crystal & space group & system & method & remark & work function [eV] \\
\hline
WSSe & R3m & sheet, N = 5 layers & PBE+D3(BJ) & doubtful & 3.25 \\